First-principles data

## C10H12AgN3O6 (P-1)
r²SCAN+rVV10 results
shortest O–H bond length: 0.97 Å
shortest C–H bond length: 1.08 Å
shortest O–N bond length: 1.24 Å
shortest C–N bond length: 1.34 Å
shortest C–O bond length: 1.34 Å
shortest Ag–N bond length: 2.14 Å

## BaPd5Sb2 (Immm)
r2SCAN results
shortest Pd–Sb bond length: 2.57 Å
shortest Ba–Pd bond length: 3.47 Å

## Rb3Pa3US8 (R-3m)
r²SCAN+rVV10 results
shortest Pa–S bond length: 2.77 Å
shortest U–S bond length: 2.80 Å
shortest Rb–S bond length: 3.31 Å

## Ba2CrO5 (I4mm)
r2SCAN results
shortest Cr–O bond length: 1.63 Å
shortest Ba–O bond length: 2.69 Å

## RhTaO4 (Cmmm)
r2SCAN results
shortest Ta–O bond length: 1.96 Å
shortest Rh–O bond length: 2.02 Å

## Mg2FeAsO6 (R3)
r²SCAN+U results
shortest As–O bond length: 1.81 Å
shortest Fe–O bond length: 1.94 Å
shortest Mg–O bond length: 2.02 Å

## ZrPt5P (P4/mmm)
r2SCAN results
shortest Pt–P bond length: 2.46 Å
shortest Zr–Pt bond length: 2.83 Å

## KGdCuS3 (Cmcm)
r2SCAN results
shortest Cu–S bond length: 2.28 Å
shortest Gd–S bond length: 2.75 Å
shortest K–S bond length: 3.28 Å

## NiPd2Cu (P4/mmm)
r2SCAN results
shortest Ni–Pd bond length: 2.59 Å
shortest Pd–Cu bond length: 2.62 Å

## CaGaSiH (P3m1)
r2SCAN results
shortest Ga–H bond length: 1.73 Å
shortest Ca–H bond length: 2.38 Å
shortest Ga–Si bond length: 2.42 Å

## MoRhPd2 (R3m)
r2SCAN results
shortest Mo–Rh bond length: 2.65 Å
nearest-neighbour Pd–Pd distance: 2.75 Å

## BaAg3Ga2 (Cmcm)
r2SCAN results
shortest Ag–Ga bond length: 2.64 Å
shortest Ba–Ag bond length: 3.43 Å

## HfNb2Se6 (C2/m)
r²SCAN+rVV10 results
shortest Nb–Se bond length: 2.57 Å
shortest Hf–Se bond length: 2.63 Å

## Cs3TeO4F (P-43m)
r²SCAN+rVV10 results
shortest Te–O bond length: 1.82 Å
shortest Cs–O bond length: 3.03 Å
shortest Cs–F bond length: 3.06 Å

## ScNiZn5 (P4/mmm)
r2SCAN results
shortest Ni–Zn bond length: 2.44 Å
nearest-neighbour Zn–Zn distance: 2.55 Å
shortest Sc–Zn bond length: 2.80 Å

## Rb3AgCu2Cl8 (P-3m1)
r²SCAN+rVV10 results
shortest Cu–Cl bond length: 2.16 Å
shortest Ag–Cl bond length: 2.61 Å
shortest Rb–Cl bond length: 3.11 Å